r2SCAN+rVV10 predicts that tetrakis(ethylmethylamido)hafnium adsorbed on a full inhibitor layer of acetic acid (bound by AcOH + OH* → C2H3O2* + H2O; 3.4 per nm²) on a-SiO<sub>2</sub> slab with 4.1 surface OH per nm² (slab cell with a surface area of 1.45 nm²) (remark: not checked against measurements; one patch of a glass that a learned potential made; the slab has a lower form) has an adsorption energy for molecular (undissociated) adsorption, negative if favorable of -1.02 eV.

optB88-vdW//r2SCAN+rVV10 gives isopropoxodimethylaluminium adsorbed on a full inhibitor layer of (dimethylamino)trimethylsilane (bound by SiMe3(NMe2) → SiC5H14N* + ½ H2; 2.0 per nm²) on clean tungsten (110) surface (slab cell with a surface area of 1.48 nm²) (remark: not checked against measurements) an adsorption energy for molecular (undissociated) adsorption, negative if favorable of -0.68 eV.

r2SCAN+rVV10 gives hexafluoroacetylacetone (enol) adsorbed on clean ruthenium (0001) surface (slab cell with a surface area of 1.01 nm²) an adsorption energy for molecular (undissociated) adsorption, negative if favorable of -2.82 eV.

HSE06-D3(BJ)//r2SCAN+rVV10 gives MoO2Cl2 adsorbed on a full inhibitor layer of CF3COOH (bound by CF3COOH + NH2* → C2O2F3* + NH3; 3.4 per nm²) on a-Si<sub>3</sub>N<sub>4</sub> slab terminated by NH<sub>2</sub> (4.3 nm⁻²) and NH (4.3 nm⁻²) (slab cell with a surface area of 1.16 nm²) (remark: not checked against measurements; one patch of a glass that a learned potential made; the slab has a lower form) an adsorption energy for molecular (undissociated) adsorption, negative if favorable of -0.84 eV.

rev-vdW-DF2//r2SCAN+rVV10 gives (cyclopentadienyl)tris(dimethylamido)hafnium adsorbed on a full inhibitor layer of 1-hexyne (bound by BuCCH → C6H9* + ½ H2; 6.1 per nm²), less one molecule per cell, on clean copper (111) surface (slab cell with a surface area of 1.48 nm²) (remark: not checked against measurements) an adsorption energy for molecular (undissociated) adsorption, negative if favorable of -0.61 eV.

rev-vdW-DF2//r2SCAN+rVV10 gives HfCl4 adsorbed on a full inhibitor layer of trimethoxy(propyl)silane (bound by Si(nPr)(OMe)3 + H* → SiC5H13O2* + CH4O; 1.6 per nm²), less one molecule per cell, on a-Ta<sub>2</sub>O<sub>5</sub> slab with 4.7 surface OH per nm² (slab cell with a surface area of 1.27 nm²) (remark: not checked against measurements; one patch of a glass that a learned potential made; the slab has a lower form) an adsorption energy for molecular (undissociated) adsorption, negative if favorable of -1.53 eV.

optB88-vdW//r2SCAN+rVV10 predicts that tricarbonyl(2,3-dimethylbutadiene)ruthenium adsorbed on clean molybdenum (110) surface (slab cell with a surface area of 1.12 nm²) (remark: not checked against measurements) has an adsorption energy for molecular (undissociated) adsorption, negative if favorable of -4.83 eV.

optB88-vdW//r2SCAN+rVV10 predicts that MoO2Cl2 adsorbed on a full inhibitor layer of pivalic acid (bound by tBuCOOH → C5H9O2* + ½ H2; 3.9 per nm²), less one molecule per cell, on bare TiN(100) surface (slab cell with a surface area of 1.78 nm²) (remark: not checked against measurements; it binds more strongly between the inhibitors; the adsorbed precursor is ionized, so this holds only at about one per cell) has an adsorption energy for molecular (undissociated) adsorption, negative if favorable of -0.80 eV.

r2SCAN+rVV10 predicts that tetrakis(dimethylamido)hafnium adsorbed on a full inhibitor layer of acetic acid (bound by AcOH → C2H3O2* + ½ H2; 6.8 per nm²) on clean cobalt (0001) surface (slab cell with a surface area of 1.47 nm²) (remark: not checked against measurements) has an adsorption energy for molecular (undissociated) adsorption, negative if favorable of -0.47 eV.

r2SCAN+rVV10 gives diethylzinc adsorbed on a-Al<sub>2</sub>O<sub>3</sub> slab with 7.2 surface OH per nm² (slab cell with a surface area of 1.11 nm²) (remark: not checked against measurements; one patch of a glass that a learned potential made; the slab has a lower form) an adsorption energy for molecular (undissociated) adsorption, negative if favorable of -1.12 eV.

optB88-vdW//r2SCAN+rVV10 gives phenylphosphonic acid adsorbed on amorphous HfO2 with 6.7 OH per nm² (1.19 nm² cell) (remark: not checked against measurements; one patch of a glass that a learned potential made) an adsorption energy for molecular (undissociated) adsorption, negative if favorable of -2.07 eV.

HSE06-D3(BJ)//r2SCAN+rVV10 gives MoCl5 adsorbed on a full inhibitor layer of butylphosphonic acid (bound by BuPO3H2 + OH* → PC4H10O3* + H2O; 5.6 per nm²) on Cu2O(100) with 5.6 bridging OH per nm² (a model of copper's native oxide) (1.43 nm² cell) (remark: not checked against measurements; its electronic state is in doubt; the adsorbed precursor is ionized, so this holds only at about one per cell) an adsorption energy for molecular (undissociated) adsorption, negative if favorable of -0.57 eV.

rev-vdW-DF2//r2SCAN+rVV10 gives (dimethylamino)trimethylsilane adsorbed on Si(100)-2×1 fully covered by H–Si–Si–OH dimers with the same orientation along the row (slab cell with a surface area of 1.18 nm²) (remark: not checked against measurements) an adsorption energy for molecular (undissociated) adsorption, negative if favorable of -0.81 eV.

optB88-vdW//r2SCAN+rVV10 gives GeCl4 adsorbed on amorphous Si2N2O with 1.7 NH2, 3.4 OH and 3.4 NH per nm² (1.18 nm² cell) (remark: not checked against measurements; includes a surface proton's move; one patch of a glass that a learned potential made; the slab has a lower form) an adsorption energy for molecular (undissociated) adsorption, negative if favorable of -0.81 eV.

HSE06-D3(BJ)//r2SCAN+rVV10 predicts that tetrakis(dimethylamido)hafnium adsorbed on a full inhibitor layer of (dimethylamino)trimethylsilane (bound by SiMe3(NMe2) + H* → SiC3H9* + C2H7N; 2.7 per nm²) on amorphous WO3 with 4.1 OH per nm² (a model of tungsten's native oxide) (1.46 nm² cell) (remark: not checked against measurements; one patch of a glass that a learned potential made) has an adsorption energy for molecular (undissociated) adsorption, negative if favorable of -0.76 eV.

optB88-vdW//r2SCAN+rVV10 predicts that tetrakis(dimethylamido)titanium adsorbed on a full inhibitor layer of aniline (bound by aniline + OH* → C6H6N* + H2O; 2.7 per nm²) on a-TiO<sub>2</sub> slab with 4.1 surface OH per nm² (slab cell with a surface area of 1.46 nm²) (remark: not checked against measurements; it binds more strongly between the inhibitors; one patch of a glass that a learned potential made) has an adsorption energy for molecular (undissociated) adsorption, negative if favorable of -1.54 eV.

optB88-vdW//r2SCAN+rVV10 gives HfCl4 adsorbed on a full inhibitor layer of trimethoxy(propyl)silane (bound by Si(nPr)(OMe)3 + H* → SiC5H13O2* + CH4O; 2.3 per nm²) on hydroxylated m-ZrO<sub>2</sub>(-111) with 4.5 bridging OH/nm² (slab cell with a surface area of 1.33 nm²) (remark: not checked against measurements; includes a rearrangement of the surface) an adsorption energy for molecular (undissociated) adsorption, negative if favorable of -0.45 eV.

r2SCAN+rVV10 gives tricarbonyl(2,3-dimethylbutadiene)ruthenium adsorbed on amorphous MoO<sub>3</sub> with 4.1 OH/nm² (model of the native oxide on Mo) (slab cell with a surface area of 1.46 nm²) (remark: not checked against measurements; an electron probably moves on adsorption; one patch of a glass that a learned potential made) an adsorption energy for molecular (undissociated) adsorption, negative if favorable of -0.96 eV.